First-principles data

compound  case  functional  remark  energy of the final state relative to the neutral passivated site alone and H2 in the gas [eV]
a Ga dangling bond (backed by three N) near the interface of SiO2 on the polar faces of GaN  0.7 Å into the GaN from interface 1, the Ga face, (0001), of GaN against SiO2, total charge 0, reaction: among the atoms of Ga-H + H′2, a step that breaks Ga-O, Ga-H and H-H and forms Ga-H and H-H  HISS  one path at one site in one model; the products have a lower arrangement; not checked against measurements  0.54